{"formula": "Sc2S3", "sg": "C2/m", "xc": "GAM", "lowest optical phonon frequency at Γ (imaginary shown as negative) [cm^-1]": 68.94}
{"formula": "BaCdSn", "sg": "P6_3/mmc, #194", "xc": "DFT-PBEsol", "lowest optical phonon frequency at Γ (imaginary shown as negative) [cm^-1]": -26.18}
{"formula": "Y2ZrP3", "sg": "I4/mmm, #139", "case": "+1% biaxial strain in the (001) plane, other dimensions held", "xc": "PET-OMat-S (machine-learned potential)", "lowest optical phonon frequency at Γ (imaginary shown as negative) [cm^-1]": 101.5}
{"formula": "NaLiMgS2", "sg": "P3m1, #156", "xc": "DFT-PBEsol", "remark": "doubtful", "lowest optical phonon frequency at Γ (imaginary shown as negative) [cm^-1]": 127.4}